Computed values

Q: What does DFT (LDA) give for InBSb2 [#156]?
A: The DOS within ~0.2 eV of EF is 0.301 states/eV per atom.

Q: What does DFT-HSE06 give for In2AlAsSb2 [F222]?
A: The DOS within ~0.2 eV of EF is 0.339 states/eV per atom.

Q: What does DFT-HSE06 give for Sc4GaC2Sb [P-6m2]?
A: The DOS within ~0.2 eV of EF is 0.196 states/eV per atom, the G_Hill is 70.75 GPa, the polycrystalline Young's modulus (Hill) is 172.6 GPa, the single-crystal elastic constant C11 is 208.2 GPa, the single-crystal elastic constant C12 is 67.06 GPa and the single-crystal elastic constant C13 is 39.31 GPa.

Task: estimate the DFT-r2SCAN result for Pt7Co [#225].
Answer: DOS within ~0.2 eV of EF 0.999 states/eV per atom, spin polarization near the Fermi level -8.72 % and highest spin moment of any atom 2.364 Bohr magnetons

Q: What does DFT-r2SCAN give for Nb5C4N [#166]?
A: The DOS within ~0.2 eV of EF is 0.372 states/eV per atom, the G_Hill is 196.8 GPa, the polycrystalline Young's modulus (Hill) is 486.9 GPa, the single-crystal elastic constant C11 is 575.9 GPa, the single-crystal elastic constant C12 is 157.2 GPa and the single-crystal elastic constant C13 is 196.2 GPa.

Q: What does WC give for Bi2Zn2Ba [#139] (+1.5% uniaxial strain along [110], other dimensions held)?
A: The DOS within ~0.2 eV of EF is 0.285 states/eV per atom.

Q: What does DFT-PBEsol give for GaCoF6 [R-3]?
A: The DOS within ~0.2 eV of EF is 0.767 states/eV per atom, the spin polarization near the Fermi level is -100 % and the highest spin moment of any atom is 3.111 Bohr magnetons.

Q: What does optPBE-vdW give for Cu6InSn [P-6m2] (-0.75% biaxial strain in the (0001) plane)?
A: The DOS within ~0.2 eV of EF is 0.309 states/eV per atom, the strain energy Es is 0.895 meV atom⁻¹ and the mean biaxial stress (tension positive) is -1.153 GPa.

Task: estimate the rSCAN result for B2 RuTi [#221].
Answer: DOS within ~0.2 eV of EF 0.231 states/eV per atom and average band velocity magnitude at EF 7.418 10⁵ m/s

Q: What does PBEsol+SOC give for EuSe2 (europium diselenide) [#129] (on the lattice of LaSe2)?
A: The DOS within ~0.2 eV of EF is 1.877 states/eV per atom, the highest spin moment of any atom is 6.297 Bohr magnetons and the maximum absolute site-resolved orbital moment m_orb is 0.616 Bohr magnetons.

Task: estimate the BEEF-vdW result for CrRuFe2 [P4/mmm] (remark: doubtful).
Answer: DOS within ~0.2 eV of EF 1.211 states/eV per atom, average band velocity magnitude at EF 3.049 10⁵ m/s, spin polarization near the Fermi level -23.15 % and highest spin moment of any atom 2.137 Bohr magnetons

Task: estimate the DFT-HSE06 result for TaCo [#221] (remark: not the ground state).
Answer: DOS within ~0.2 eV of EF 0.180 states/eV per atom, spin polarization near the Fermi level 24.88 % and highest spin moment of any atom 1.841 Bohr magnetons